## single-layer BiOBr contacted by TiTe2
r²SCAN+rVV10 with HSE06 band edges results
remark: this method failed a lab check: a barrier's change between two contacts, against spectra
Schottky barrier Φ_n: 0.041 eV

## Os/InGaP2 (001) interface
r²SCAN with HSE06 band edges results
remark: this method failed a lab check: a barrier's change between two contacts on one III–V crystal; this method failed a lab check: a barrier's change between two nitrides or other such compounds on Si or Ge
Schottky barrier Φ_n: 0.79 eV
Schottky barrier Φ_p: 0.95 eV

## Dy/InAlAs2 (001) interface
r²SCAN with HSE06 band edges results
remark: this method failed a lab check: a barrier's change between two contacts on one III–V crystal; this method failed a lab check: a barrier's change between two nitrides or other such compounds on Si or Ge; 4f levels left out
Schottky barrier Φ_n: 0.15 eV
Schottky barrier Φ_p: 1.21 eV

## NbAs (001) on a ZrGeO4 (001) substrate
r²SCAN+rVV10 with HSE06 band edges results
remark: this method failed a lab check: a barrier's change between two metals on one substrate
Schottky barrier Φ_n: 1.44 eV
Schottky barrier Φ_p: 4.34 eV

## monolayer BiOI on Ir(110)
r²SCAN+rVV10 with HSE06 band edges results
remark: this method failed a lab check: a barrier's change between two contacts, against spectra
Schottky barrier Φ_n: -0.545 eV

## Sb (0001) on a SiO2 (101) (I-42d) substrate
r²SCAN+rVV10 with HSE06 band edges results
remark: this method failed a lab check: a barrier's change between two metals on one substrate
Schottky barrier Φ_n: 2.01 eV
Schottky barrier Φ_p: 5.82 eV

## SrHg (100) on a ZnSb (100) substrate
r²SCAN+rVV10 with HSE06 band edges results
remark: this method failed a lab check: a barrier's change between two metals on one substrate
Schottky barrier Φ_n: 0.27 eV
Schottky barrier Φ_p: 0.30 eV

## single-layer BiOBr contacted by TiS2
r²SCAN+rVV10 with HSE06 band edges results
remark: this method failed a lab check: a barrier's change between two contacts, against spectra
Schottky barrier Φ_n: 0.945 eV

## monolayer BiOBr on Fe(110)
r²SCAN+rVV10 with HSE06 band edges results
remark: this method failed a lab check: a barrier's change between two contacts, against spectra
Schottky barrier Φ_n: -0.633 eV

## NiSb2/Ga2AsSb (001) interface
r²SCAN with HSE06 band edges results
remark: this method failed its lab check
Schottky barrier Φ_n: 0.32 eV
Schottky barrier Φ_p: 0.09 eV

## BaSi/In2AsP (001) interface
r²SCAN with HSE06 band edges results
remark: this method failed its lab check
Schottky barrier Φ_n: 0.27 eV
Schottky barrier Φ_p: 0.48 eV

## Er3Si5/InAlP2 (001) interface
r²SCAN with HSE06 band edges results
remark: this method failed a lab check: a barrier's change between two contacts on one III–V crystal; this method failed a lab check: a barrier's change between two nitrides or other such compounds on Si or Ge; 4f levels left out
Schottky barrier Φ_n: 1.26 eV
Schottky barrier Φ_p: 0.97 eV

## Pt2Te3 (0001) on a Bi4Si3O12 (110) substrate
r²SCAN+rVV10 with HSE06 band edges results
remark: this method failed a lab check: a barrier's change between two metals on one substrate
Schottky barrier Φ_n: 1.60 eV